First-principles data

At the ωB97M-V/C-PCM//B3LYP-D4 level, the aqueous cleavage of the Si-O bond of Si(NHSiH3)(OSiH3)(OH)-OSiH3 (a cluster model of silicon oxynitride) by HF with H3O⁺ (3 further explicit waters, etchant at 1 mol/L, its parts already together, associative path) (remark: this method missed its lab check) shows a Gibbs free energy of association of the separated reactants into the reactant complex at 25 °C of 16.1 kJ/mol, a Gibbs free energy of the first transition state (Si-F bond formation and H transfer) relative to the separated reactants at 25 °C of 25.0 kJ/mol, a Gibbs free energy of the intermediate (adduct) relative to the separated reactants at 25 °C of -5.3 kJ/mol, a ΔG(TS2, Si–O cleavage + H transfer) vs. separated reactants at 25 °C of 23.8 kJ/mol and a G(product complex) − G(separated reactants) at 25 °C of 14.5 kJ/mol.